Calculated properties

Q: What does PBEsol+D3(BJ) give for ordered Sn$_{0.3125}$Si$_{0.1875}$Ge$_{0.5}$ [Pm]?
A: The E$_{f}$ is 0.10 eV per atom.